Calculated properties

Crystal	Symmetry	Case	Method	Remark	Result
iridium(111) carrying a quarter monolayer of oxygen in fcc hollows, (2×2)	-	band of the skeletal bend at CH bonded to two C and Ru (mixed with the antisymmetric Ru-C stretch of CH bonded to two C and Ru; 2 modes per cell) at the reacting site after the step RuCp2 → Ru(C5H5)* + C5H5*, cell area 1.0 nm²	r2SCAN+rVV10	the product may have lower forms	contribution of the assigned motion to the band 70 %
zinc-blende GaP	F-43m	Sn on P's site, charge +1, spin 1, about C3v symmetry, nucleus: P with 4 Ga at 2.32 to 2.37 Å, 3.99 Å from the atom with the most spin, mean of 3 alike	PBEsol on HSE06 geometries	the ground state is unsure	spin density integrated over the atom's Voronoi cell 0.025 electrons